DFT results

We ran ωB97M-V//r2SCAN+rVV10 on the reaction O-SiMe3* + Al2Me6 → O-Al2Me5* + SiMe4 (inhibitor's displacement; following O-H* + SiMe3(NMe2) → O-SiMe3* + HNMe2; the grafted Si is bonded to one O of the surface) on α-cristobalite SiO2(101) with 4.9 single silanols per nm² (1.63 nm² cell) (remark: not checked against measurements; a higher saddle may lie on the way) and found that its activation barrier relative to the adsorbed state is 2.11 eV, its saddle-point energy relative to the separated reactants is 1.26 eV, its reverse activation barrier measured from the adsorbed final state is 2.29 eV and its energetic span δE, max(E_j − E_i) with state j after state i, desorption included is 2.11 eV.

When gaseous ZnEtF (name: ethylfluorozinc) is calculated with ωB97M-V without VV10//ωB97X-D3(BJ), the net dipole moment is 3.01 D.

We ran HSE06 (partly with r2SCAN force constants) + T-matrix and Boltzmann transport on Ge on the Be site in wurtzite beryllia (uncharged defects at 1E20/cm3, mean over crystal directions) (remark: the same calculation in r2SCAN missed its lab check) and found that its lattice thermal conductivity at 300 K with a boundary scattering length of 20 nm is 41.0 W m⁻¹ K⁻¹, its lattice thermal conductivity at 300 K with a boundary scattering length of 100 nm is 79.0 W m⁻¹ K⁻¹ and its lattice thermal conductivity at 300 K with a boundary scattering length of 1000 nm is 108 W m⁻¹ K⁻¹.

We ran HSE on Y on the Hf site in monoclinic hafnium dioxide in #14 (charge 0, spin 1/2, about C1 symmetry, nucleus: O with 2 Hf at 2.14 to 2.16 Å and 1 Y at 2.37 Å, with the most spin) (remark: a lower, rearranged state exists) and found that its net p-electron spin within the atom's projector augmented-wave sphere is 0.638 electrons.